Calculated properties

PET-MAD-S 1.6 (machine-learned potential) predicts that GeSi2 [#8] has a bulk elastic modulus of 82 GPa.

SevenNet-l3i5 (machine-learned potential) predicts that Cs2TiBr3I3 [#160] has a bulk elastic modulus of 7 GPa.